Calculated properties

## Si(100)-(2×1) slab fully H-capped at the dimers, one H per dimer atom, etch step (*Ge)2(*GeH)SiH + HCl(g) → (*Ge)2SiHCl + *GeH2 (HCl breaking the Si-Ge dimer bond; Ge in place of three of the site's Si neighbours), 1.18 nm² slab cell
transition-state theory on RPBE//r2SCAN+rVV10 results
remark: r2SCAN+rVV10 missed its lab check on barriers
log10 of the rate per empty site in s⁻¹ for gas-phase reactant at 1 Torr crossing the barrier at 25 °C: -23.0
log10 of the rate per empty site in s⁻¹ for gas-phase reactant at 1 Torr crossing the barrier at 250 °C: -11.8
log10 of the rate per empty site in s⁻¹ for gas-phase reactant at 1 Torr crossing the barrier at 600 °C: -5.7

## α-cristobalite SiO$_{2}$(101) with 4.9 Q3 silanols (single Si-OH) per nm², reaction O-SiH3* + N2O → O-SiH2(OH)* + N2 (oxidant's insertion; following O-H* + SiH3(NiPr2) → O-SiH3* + HNiPr2; the grafted Si is bonded to one O of the surface), in-plane supercell area 1.63 nm²
transition-state theory on RPBE//r2SCAN+rVV10 results
remark: not checked against measurements
base-10 logarithm of the per-site rate (s⁻¹, per free site) of barrier crossing from the gas at 1 Torr and 100 °C: -23.5
base-10 logarithm of the per-site rate (s⁻¹, per free site) of barrier crossing from the gas at 1 Torr and 200 °C: -17.8
base-10 logarithm of the per-site rate (s⁻¹, per free site) of barrier crossing from the gas at 1 Torr and 300 °C: -14.1
base-10 logarithm of the per-site rate (s⁻¹, per free site) of barrier crossing from the gas at 1 Torr and 400 °C: -11.4